TaW4Cr4 (space group I4/mmm)
functional: PET-MAD-S 1.6 (machine-learned potential)
volume: 14.2 Å³ per atom

Nb6GeSb (space group Pm-3)
functional: HSE
remark: doubtful: it includes the strain energy of another functional's geometry
formation energy: -0.40 eV per atom

V3Re2Al (space group P4/mmm)
functional: GGA-PBEsol
remark: without LO-TO splitting
highest zone-center phonon: 356 cm⁻¹

Sc4Hf2TlIn (space group P4/mmm), biaxial ε_∥ = +1.5%, (001) plane
functional: r²SCAN
lattice constant a: 3.357 Å
lattice constant c: 32.78 Å
density: 7.695 g/cm³
mean distance to the nearest neighbour: 3.124 Å
shortest distance from Hf to its first shell of neighbours: 3.157 Å
longest distance from Hf to its first shell of neighbours: 3.357 Å

CrRu2Ir6 (space group C2/m)
functional: GGA-PBEsol
volume: 13.6 Å³ per atom

LuNiGa5 (space group P4/mmm), +4.5% biaxial strain in the (001) plane, other dimensions held
functional: HSE
calculated band gap: 0.00 eV

Ag3ZrSe4 (space group Pmm2)
functional: PET-OMat-S (machine-learned potential)
energy relative to the Fmm2 order: 28.01 meV/atom

Al2Au2Sn (space group P3m1)
functional: OFR2
density of states within about 0.2 eV of the Fermi level: 0.382 states/eV per atom